Computed values

According to LDA, neutral interstitial indium in In₆MgZr₅ (P1̄) (24-atom cell, from the pure elements) (remark: doubtful: it includes the strain energy of another functional's geometry) has a ΔEf of 1.5 eV.